{"compound": "bcc Mo symmetric tilt Σ9 (114)/[11̄0] GB with Pd solute", "system": "solute concentration at the boundary of 1 atom/0.84 nm²", "method": "DFT-r2SCAN", "remark": "not checked against measurements", "energy change on moving the solute from a substitutional site in bulk Mo to its most stable site on either fracture surface [eV]": -1.98}